Computed values

* Zr2SrN3 (space group #71): r²SCAN reflectance at a wavelength of 450 nm 23 %, reflectance at a wavelength of 550 nm 21 %, reflectance at a wavelength of 633 nm 19 %, reflectance at a wavelength of 650 nm 19 %
* VTlO2F2 (space group #11): r2SCAN with spin–orbit coupling valence-band spin-splitting energy 0.00 meV, valence-band spin-splitting constant 0.00 eV Å, spin splitting ΔCB 0.00 meV, SOC-induced spin-splitting parameter α (conduction band) 0.00 eV Å